| Crystal | Symmetry | Theory | Remark | Energy of mixing from CrIr3Si4 and MnIr3Si4 in the R3 structure [meV/atom] |
|---|---|---|---|---|
| MnCrIr₆Si₈ (manganese chromium iridium silicide) | R3 | RPBE | doubtful: it includes the strain energy of another functional's geometry | 0.508 |